Computed values

compound	space group	system	functional	result
Ta2V	I4/mmm	(110) surface, 4.5 Å film	PET-MAD-S 1.6 (machine-learned potential)	specific surface energy 2.64 J m-2
AcH2	Fm-3m	(111) surface, 10.1 Å film	DFT-PBEsol	electronic density of states near the Fermi level (within about 0.2 eV) 0.205 states/eV per atom